DFT results

Compound	Symmetry	Method	Remark	Result	measured
MgSeO3	Pnma	r2SCAN	-	lattice thermal conductivity κa at 300 K from r2SCAN BTE calculations 6.28 W/m·K; κL along b at 300 K (r2SCAN, phonon BTE) 6.26 W/m·K; lattice thermal conductivity κL in the c direction at 300 K from the phonon BTE with the r2SCAN functional 5.98 W/m·K; r2SCAN BTE mean free path Λ50 at 50% thermal conductivity accumulation at 300 K 23.7 nm; r2SCAN-BTE orientationally averaged lattice thermal conductivity at 300 K in the isotopically pure limit 6.29 W/m·K; r2SCAN BTE 4ph share of heat-carrying phonon scattering at T = 300 K 3.9 %	-
LiCdBO3	P-1	r2SCAN	-	lattice thermal conductivity κa at 300 K from r2SCAN BTE calculations 6.00 W/m·K; κL along b at 300 K (r2SCAN, phonon BTE) 7.05 W/m·K; lattice thermal conductivity κL in the c direction at 300 K from the phonon BTE with the r2SCAN functional 5.24 W/m·K; r2SCAN BTE mean free path Λ50 at 50% thermal conductivity accumulation at 300 K 83.7 nm; r2SCAN-BTE orientationally averaged lattice thermal conductivity at 300 K in the isotopically pure limit 6.25 W/m·K; r2SCAN BTE 4ph share of heat-carrying phonon scattering at T = 300 K 12.1 %	-
Cu2FeI4	I-42m	r2SCAN+rVV10	without scattering by spins	lattice thermal conductivity κa at 300 K from r2SCAN BTE calculations 2.15 W/m·K; κL along b at 300 K (r2SCAN, phonon BTE) 2.15 W/m·K; lattice thermal conductivity κL in the c direction at 300 K from the phonon BTE with the r2SCAN functional 2.14 W/m·K; r2SCAN-BTE orientationally averaged lattice thermal conductivity at 300 K in the isotopically pure limit 2.15 W/m·K; largest principal value of the r2SCAN BTE lattice thermal conductivity tensor at 300 K 2.15 W/m·K	-
Al2Te3	Cc	r2SCAN	-	lattice thermal conductivity κa at 300 K from r2SCAN BTE calculations 3.10 W/m·K; κL along b at 300 K (r2SCAN, phonon BTE) 2.68 W/m·K; lattice thermal conductivity κL in the c direction at 300 K from the phonon BTE with the r2SCAN functional 4.23 W/m·K; r2SCAN BTE mean free path Λ50 at 50% thermal conductivity accumulation at 300 K 72.8 nm; r2SCAN-BTE orientationally averaged lattice thermal conductivity at 300 K in the isotopically pure limit 3.35 W/m·K; r2SCAN BTE 4ph share of heat-carrying phonon scattering at T = 300 K 11.8 %	-
defect chalcopyrite HgIn2Te4	I-4	r2SCAN	-	lattice thermal conductivity κa at 300 K from r2SCAN BTE calculations 1.55 W/m·K; κL along b at 300 K (r2SCAN, phonon BTE) 1.55 W/m·K; lattice thermal conductivity κL in the c direction at 300 K from the phonon BTE with the r2SCAN functional 1.54 W/m·K; r2SCAN BTE mean free path Λ50 at 50% thermal conductivity accumulation at 300 K 62.5 nm; r2SCAN-BTE orientationally averaged lattice thermal conductivity at 300 K in the isotopically pure limit 1.56 W/m·K; r2SCAN BTE 4ph share of heat-carrying phonon scattering at T = 300 K 16.7 %	-
Sm2O2(CN2)	P-3m1	r2SCAN	-	lattice thermal conductivity κa at 300 K from r2SCAN BTE calculations 10.77 W/m·K; κL along b at 300 K (r2SCAN, phonon BTE) 10.77 W/m·K; lattice thermal conductivity κL in the c direction at 300 K from the phonon BTE with the r2SCAN functional 5.58 W/m·K; r2SCAN BTE mean free path Λ50 at 50% thermal conductivity accumulation at 300 K 29.8 nm; r2SCAN-BTE orientationally averaged lattice thermal conductivity at 300 K in the isotopically pure limit 9.25 W/m·K; r2SCAN BTE 4ph share of heat-carrying phonon scattering at T = 300 K 15.2 %	-
ordered CuTe0.5Se1.5	Cc	r2SCAN+rVV10	-	lattice thermal conductivity κa at 300 K from r2SCAN BTE calculations 1.11 W/m·K; κL along b at 300 K (r2SCAN, phonon BTE) 0.85 W/m·K; lattice thermal conductivity κL in the c direction at 300 K from the phonon BTE with the r2SCAN functional 1.00 W/m·K; r2SCAN BTE mean free path Λ50 at 50% thermal conductivity accumulation at 300 K 29.7 nm; r2SCAN-BTE orientationally averaged lattice thermal conductivity at 300 K in the isotopically pure limit 0.95 W/m·K; r2SCAN BTE 4ph share of heat-carrying phonon scattering at T = 300 K 14.7 %	-
monoclinic SrNb2O6	-	r2SCAN	-	lattice thermal conductivity κa at 300 K from r2SCAN BTE calculations 5.08 W/m·K; κL along b at 300 K (r2SCAN, phonon BTE) 3.58 W/m·K; lattice thermal conductivity κL in the c direction at 300 K from the phonon BTE with the r2SCAN functional 3.56 W/m·K; r2SCAN BTE mean free path Λ50 at 50% thermal conductivity accumulation at 300 K 22.0 nm; r2SCAN-BTE orientationally averaged lattice thermal conductivity at 300 K in the isotopically pure limit 4.08 W/m·K; r2SCAN BTE 4ph share of heat-carrying phonon scattering at T = 300 K 4.1 %	-
CsLiZnO2	I-4m2	r2SCAN+rVV10	-	lattice thermal conductivity κa at 300 K from r2SCAN BTE calculations 7.99 W/m·K; κL along b at 300 K (r2SCAN, phonon BTE) 7.99 W/m·K; lattice thermal conductivity κL in the c direction at 300 K from the phonon BTE with the r2SCAN functional 2.23 W/m·K; r2SCAN BTE mean free path Λ50 at 50% thermal conductivity accumulation at 300 K 13.1 nm; r2SCAN-BTE orientationally averaged lattice thermal conductivity at 300 K in the isotopically pure limit 6.16 W/m·K; r2SCAN BTE 4ph share of heat-carrying phonon scattering at T = 300 K 15.2 %	-
B2AsP	I-42d	r2SCAN+rVV10	-	lattice thermal conductivity κa at 300 K from r2SCAN BTE calculations 269.00 W/m·K; κL along b at 300 K (r2SCAN, phonon BTE) 269.00 W/m·K; lattice thermal conductivity κL in the c direction at 300 K from the phonon BTE with the r2SCAN functional 268.03 W/m·K; r2SCAN BTE mean free path Λ50 at 50% thermal conductivity accumulation at 300 K 744.5 nm; r2SCAN-BTE orientationally averaged lattice thermal conductivity at 300 K in the isotopically pure limit 280.52 W/m·K; r2SCAN BTE 4ph share of heat-carrying phonon scattering at T = 300 K 3.5 %	-
Ho3ScO6	R-3	r2SCAN	-	lattice thermal conductivity κa at 300 K from r2SCAN BTE calculations 12.95 W/m·K; κL along b at 300 K (r2SCAN, phonon BTE) 12.95 W/m·K; lattice thermal conductivity κL in the c direction at 300 K from the phonon BTE with the r2SCAN functional 11.37 W/m·K; r2SCAN BTE mean free path Λ50 at 50% thermal conductivity accumulation at 300 K 135.0 nm; r2SCAN-BTE orientationally averaged lattice thermal conductivity at 300 K in the isotopically pure limit 12.42 W/m·K; r2SCAN BTE 4ph share of heat-carrying phonon scattering at T = 300 K 2.5 %	-
sulvanite-type Cu3TaSe4	P-43m	r2SCAN+rVV10	-	lattice thermal conductivity κa at 300 K from r2SCAN BTE calculations 6.29 W/m·K; κL along b at 300 K (r2SCAN, phonon BTE) 6.29 W/m·K; lattice thermal conductivity κL in the c direction at 300 K from the phonon BTE with the r2SCAN functional 6.29 W/m·K; r2SCAN BTE mean free path Λ50 at 50% thermal conductivity accumulation at 300 K 170.9 nm; r2SCAN-BTE orientationally averaged lattice thermal conductivity at 300 K in the isotopically pure limit 6.35 W/m·K; r2SCAN BTE 4ph share of heat-carrying phonon scattering at T = 300 K 9.8 %	-
Al2BiAs	I-42d	r2SCAN+rVV10	-	lattice thermal conductivity κa at 300 K from r2SCAN BTE calculations 20.37 W/m·K; κL along b at 300 K (r2SCAN, phonon BTE) 20.37 W/m·K; lattice thermal conductivity κL in the c direction at 300 K from the phonon BTE with the r2SCAN functional 17.25 W/m·K; r2SCAN BTE mean free path Λ50 at 50% thermal conductivity accumulation at 300 K 365.3 nm; r2SCAN-BTE orientationally averaged lattice thermal conductivity at 300 K in the isotopically pure limit 19.33 W/m·K; r2SCAN BTE 4ph share of heat-carrying phonon scattering at T = 300 K 10.6 %	-
γ-Ge3N4	-	r2SCAN	-	lattice thermal conductivity κa at 300 K from r2SCAN BTE calculations 51.81 W/m·K; κL along b at 300 K (r2SCAN, phonon BTE) 51.81 W/m·K; lattice thermal conductivity κL in the c direction at 300 K from the phonon BTE with the r2SCAN functional 51.81 W/m·K; r2SCAN BTE mean free path Λ50 at 50% thermal conductivity accumulation at 300 K 267.3 nm; r2SCAN-BTE orientationally averaged lattice thermal conductivity at 300 K in the isotopically pure limit 55.48 W/m·K; r2SCAN BTE 4ph share of heat-carrying phonon scattering at T = 300 K 2.1 %	-
SrRuO4	I41/a	r2SCAN	without scattering by spins	lattice thermal conductivity κa at 300 K from r2SCAN BTE calculations 1.86 W/m·K; κL along b at 300 K (r2SCAN, phonon BTE) 1.86 W/m·K; lattice thermal conductivity κL in the c direction at 300 K from the phonon BTE with the r2SCAN functional 1.58 W/m·K; r2SCAN-BTE orientationally averaged lattice thermal conductivity at 300 K in the isotopically pure limit 1.77 W/m·K; largest principal value of the r2SCAN BTE lattice thermal conductivity tensor at 300 K 1.86 W/m·K	-
Ge3TeSe2	P3m1	r2SCAN+rVV10	-	lattice thermal conductivity κa at 300 K from r2SCAN BTE calculations 2.55 W/m·K; κL along b at 300 K (r2SCAN, phonon BTE) 2.55 W/m·K; lattice thermal conductivity κL in the c direction at 300 K from the phonon BTE with the r2SCAN functional 1.23 W/m·K; r2SCAN BTE mean free path Λ50 at 50% thermal conductivity accumulation at 300 K 7.8 nm; r2SCAN-BTE orientationally averaged lattice thermal conductivity at 300 K in the isotopically pure limit 2.14 W/m·K; r2SCAN BTE 4ph share of heat-carrying phonon scattering at T = 300 K 10.3 %	-
CrGeS3	R-3	r2SCAN+rVV10	without scattering by spins	lattice thermal conductivity κa at 300 K from r2SCAN BTE calculations 28.38 W/m·K; κL along b at 300 K (r2SCAN, phonon BTE) 28.38 W/m·K; lattice thermal conductivity κL in the c direction at 300 K from the phonon BTE with the r2SCAN functional 3.11 W/m·K; r2SCAN-BTE orientationally averaged lattice thermal conductivity at 300 K in the isotopically pure limit 20.73 W/m·K; highest directional κL at 300 K (r2SCAN+vdW) 28.4 W/m·K	-
α-Ga4GeO8	-	r2SCAN	-	lattice thermal conductivity κa at 300 K from r2SCAN BTE calculations 9.34 W/m·K; κL along b at 300 K (r2SCAN, phonon BTE) 22.52 W/m·K; lattice thermal conductivity κL in the c direction at 300 K from the phonon BTE with the r2SCAN functional 12.31 W/m·K; r2SCAN BTE mean free path Λ50 at 50% thermal conductivity accumulation at 300 K 55.8 nm; r2SCAN-BTE orientationally averaged lattice thermal conductivity at 300 K in the isotopically pure limit 15.19 W/m·K; r2SCAN BTE 4ph share of heat-carrying phonon scattering at T = 300 K 4.4 %	-
Ga4SnSb2S	I-42m	r2SCAN+rVV10	-	lattice thermal conductivity κa at 300 K from r2SCAN BTE calculations 9.90 W/m·K; κL along b at 300 K (r2SCAN, phonon BTE) 9.90 W/m·K; lattice thermal conductivity κL in the c direction at 300 K from the phonon BTE with the r2SCAN functional 7.88 W/m·K; r2SCAN BTE mean free path Λ50 at 50% thermal conductivity accumulation at 300 K 147.1 nm; r2SCAN-BTE orientationally averaged lattice thermal conductivity at 300 K in the isotopically pure limit 9.35 W/m·K; four-phonon contribution to the total scattering rate of heat-carrying phonons at 300 K (dispersion-corrected r2SCAN) 11 %	-
Ga3VO7	R3m	r2SCAN	-	lattice thermal conductivity κa at 300 K from r2SCAN BTE calculations 4.34 W/m·K; κL along b at 300 K (r2SCAN, phonon BTE) 4.34 W/m·K; lattice thermal conductivity κL in the c direction at 300 K from the phonon BTE with the r2SCAN functional 4.10 W/m·K; r2SCAN BTE mean free path Λ50 at 50% thermal conductivity accumulation at 300 K 27.6 nm; r2SCAN-BTE orientationally averaged lattice thermal conductivity at 300 K in the isotopically pure limit 4.27 W/m·K; r2SCAN BTE 4ph share of heat-carrying phonon scattering at T = 300 K 29.2 %	-
Cs2SiAs2	Ibam	r2SCAN	-	lattice thermal conductivity κa at 300 K from r2SCAN BTE calculations 0.54 W/m·K; κL along b at 300 K (r2SCAN, phonon BTE) 0.39 W/m·K; lattice thermal conductivity κL in the c direction at 300 K from the phonon BTE with the r2SCAN functional 2.16 W/m·K; r2SCAN BTE mean free path Λ50 at 50% thermal conductivity accumulation at 300 K 9.6 nm; r2SCAN-BTE orientationally averaged lattice thermal conductivity at 300 K in the isotopically pure limit 1.04 W/m·K; r2SCAN BTE 4ph share of heat-carrying phonon scattering at T = 300 K 10.3 %	-
Li8TiS6	P63cm	r2SCAN	-	lattice thermal conductivity κa at 300 K from r2SCAN BTE calculations 3.89 W/m·K; κL along b at 300 K (r2SCAN, phonon BTE) 3.89 W/m·K; lattice thermal conductivity κL in the c direction at 300 K from the phonon BTE with the r2SCAN functional 3.33 W/m·K; r2SCAN BTE mean free path Λ50 at 50% thermal conductivity accumulation at 300 K 46.4 nm; r2SCAN-BTE orientationally averaged lattice thermal conductivity at 300 K in the isotopically pure limit 3.78 W/m·K; r2SCAN BTE 4ph share of heat-carrying phonon scattering at T = 300 K 6.9 %	-
ZrO2	P21/m	r2SCAN	-	lattice thermal conductivity κa at 300 K from r2SCAN BTE calculations 13.16 W/m·K; κL along b at 300 K (r2SCAN, phonon BTE) 14.88 W/m·K; lattice thermal conductivity κL in the c direction at 300 K from the phonon BTE with the r2SCAN functional 13.40 W/m·K; r2SCAN BTE mean free path Λ50 at 50% thermal conductivity accumulation at 300 K 37.5 nm; r2SCAN-BTE orientationally averaged lattice thermal conductivity at 300 K in the isotopically pure limit 13.71 W/m·K; r2SCAN BTE 4ph share of heat-carrying phonon scattering at T = 300 K 4.0 %	ZrO2 (cubic, Fm-3m): thermal conductivity 2 W/(m K) (ceramic); ZrO2 (phase not stated): thermal conductivity 2 W/(m K) (273 to 1473 K)
monoclinic As2Se3	-	r2SCAN+rVV10	-	lattice thermal conductivity κa at 300 K from r2SCAN BTE calculations 1.75 W/m·K; κL along b at 300 K (r2SCAN, phonon BTE) 0.69 W/m·K; lattice thermal conductivity κL in the c direction at 300 K from the phonon BTE with the r2SCAN functional 3.19 W/m·K; r2SCAN BTE mean free path Λ50 at 50% thermal conductivity accumulation at 300 K 17.9 nm; r2SCAN-BTE orientationally averaged lattice thermal conductivity at 300 K in the isotopically pure limit 1.93 W/m·K; r2SCAN BTE 4ph share of heat-carrying phonon scattering at T = 300 K 8.6 %	As2Se3 (amorphous): thermal conductivity 0.24 W/(m K); As2Se3 (phase not stated): thermal conductivity 1.4 W/(m K) (polycrystal, 300 K, approximate value)
Li3AgS2	Ibam	r2SCAN	-	lattice thermal conductivity κa at 300 K from r2SCAN BTE calculations 2.35 W/m·K; κL along b at 300 K (r2SCAN, phonon BTE) 2.16 W/m·K; lattice thermal conductivity κL in the c direction at 300 K from the phonon BTE with the r2SCAN functional 3.54 W/m·K; r2SCAN BTE mean free path Λ50 at 50% thermal conductivity accumulation at 300 K 18.6 nm; r2SCAN-BTE orientationally averaged lattice thermal conductivity at 300 K in the isotopically pure limit 2.73 W/m·K; r2SCAN BTE 4ph share of heat-carrying phonon scattering at T = 300 K 19.0 %	-
Zr3SnO8	P-43m	r2SCAN	-	lattice thermal conductivity κa at 300 K from r2SCAN BTE calculations 4.17 W/m·K; κL along b at 300 K (r2SCAN, phonon BTE) 4.17 W/m·K; lattice thermal conductivity κL in the c direction at 300 K from the phonon BTE with the r2SCAN functional 4.17 W/m·K; r2SCAN BTE mean free path Λ50 at 50% thermal conductivity accumulation at 300 K 6.3 nm; r2SCAN-BTE orientationally averaged lattice thermal conductivity at 300 K in the isotopically pure limit 4.19 W/m·K; r2SCAN BTE 4ph share of heat-carrying phonon scattering at T = 300 K 11.0 %	-
InSbS3	P21/m	r2SCAN+rVV10	-	lattice thermal conductivity κa at 300 K from r2SCAN BTE calculations 1.01 W/m·K; κL along b at 300 K (r2SCAN, phonon BTE) 1.67 W/m·K; lattice thermal conductivity κL in the c direction at 300 K from the phonon BTE with the r2SCAN functional 1.22 W/m·K; r2SCAN BTE mean free path Λ50 at 50% thermal conductivity accumulation at 300 K 15.4 nm; r2SCAN-BTE orientationally averaged lattice thermal conductivity at 300 K in the isotopically pure limit 1.29 W/m·K; r2SCAN BTE 4ph share of heat-carrying phonon scattering at T = 300 K 12.0 %	-
Y3BiO7	Cmcm	r2SCAN	-	lattice thermal conductivity κa at 300 K from r2SCAN BTE calculations 2.61 W/m·K; κL along b at 300 K (r2SCAN, phonon BTE) 2.45 W/m·K; lattice thermal conductivity κL in the c direction at 300 K from the phonon BTE with the r2SCAN functional 3.39 W/m·K; r2SCAN BTE mean free path Λ50 at 50% thermal conductivity accumulation at 300 K 27.6 nm; r2SCAN-BTE orientationally averaged lattice thermal conductivity at 300 K in the isotopically pure limit 2.82 W/m·K; r2SCAN BTE 4ph share of heat-carrying phonon scattering at T = 300 K 19.4 %	-
BaCaMgBi2	Cmc21	r2SCAN+rVV10	-	lattice thermal conductivity κa at 300 K from r2SCAN BTE calculations 2.54 W/m·K; κL along b at 300 K (r2SCAN, phonon BTE) 1.83 W/m·K; lattice thermal conductivity κL in the c direction at 300 K from the phonon BTE with the r2SCAN functional 1.46 W/m·K; r2SCAN BTE mean free path Λ50 at 50% thermal conductivity accumulation at 300 K 29.8 nm; r2SCAN-BTE orientationally averaged lattice thermal conductivity at 300 K in the isotopically pure limit 1.96 W/m·K; r2SCAN BTE 4ph share of heat-carrying phonon scattering at T = 300 K 10.3 %	-
Cu2In2Te3S	C2	r2SCAN+rVV10	-	lattice thermal conductivity κa at 300 K from r2SCAN BTE calculations 5.81 W/m·K; κL along b at 300 K (r2SCAN, phonon BTE) 5.40 W/m·K; lattice thermal conductivity κL in the c direction at 300 K from the phonon BTE with the r2SCAN functional 5.65 W/m·K; r2SCAN BTE mean free path Λ50 at 50% thermal conductivity accumulation at 300 K 121.5 nm; r2SCAN-BTE orientationally averaged lattice thermal conductivity at 300 K in the isotopically pure limit 5.67 W/m·K; four-phonon contribution to the total scattering rate of heat-carrying phonons at 300 K (dispersion-corrected r2SCAN) 15.5 %	-
MgSnAsP	I212121	r2SCAN	-	lattice thermal conductivity κa at 300 K from r2SCAN BTE calculations 12.85 W/m·K; κL along b at 300 K (r2SCAN, phonon BTE) 13.40 W/m·K; lattice thermal conductivity κL in the c direction at 300 K from the phonon BTE with the r2SCAN functional 13.89 W/m·K; r2SCAN BTE mean free path Λ50 at 50% thermal conductivity accumulation at 300 K 217.6 nm; r2SCAN-BTE orientationally averaged lattice thermal conductivity at 300 K in the isotopically pure limit 13.80 W/m·K; r2SCAN BTE 4ph share of heat-carrying phonon scattering at T = 300 K 8.0 %	-
Sr3Ga2N4	Pnna	r2SCAN	-	lattice thermal conductivity κa at 300 K from r2SCAN BTE calculations 2.68 W/m·K; κL along b at 300 K (r2SCAN, phonon BTE) 3.14 W/m·K; lattice thermal conductivity κL in the c direction at 300 K from the phonon BTE with the r2SCAN functional 2.21 W/m·K; r2SCAN BTE mean free path Λ50 at 50% thermal conductivity accumulation at 300 K 24.0 nm; r2SCAN-BTE orientationally averaged lattice thermal conductivity at 300 K in the isotopically pure limit 2.70 W/m·K; r2SCAN BTE 4ph share of heat-carrying phonon scattering at T = 300 K 5.6 %	-